DFT results

crystal  case  theory  result
the product complex of the gas-phase ligand exchange InHF2 + BH3 → InH2F + BH2F  singlet  ωB97X-D3(BJ)  B-F internuclear distance for the bond formed in going from reactants to products 1.51 Å; Mayer bond order of the new B–F bond made by the reaction 0.69
product complex for the gas-phase ligand-exchange reaction AlF$_3$ + BBr$_3$ → AlBrF$_2$ + BBr$_2$F  2S+1 = 1  ωB97X-D3(BJ)  B-F internuclear distance for the bond formed in going from reactants to products 1.32 Å; Mayer bond order of the new B–F bond made by the reaction 1.31
activated complex through which MoF$_5$ and BCl$_3$ exchange ligands in the gas phase to form MoClF$_4$ and BCl$_2$F  on the doublet surface  ωB97X-D3(BJ)  forming B–F bond length 2.18 Å; Mayer bond order of the incipient B···F bond 0.18